1. clean Ir(111) surface, Cl atom (bonded to 3 Ir of the surface) of the adsorbed product of the step MoO2Cl2 → MoO2Cl* + Cl*, θ = 0.98 nm⁻²: r2SCAN+rVV10 (remark: the product may have lower forms) shortest bond length Cl-Ir (to the surface) 2.46 Å, longest bond length Cl-Ir (to the surface) 2.51 Å, height above the adsorbate-free surface's top heavy atom 1.9 Å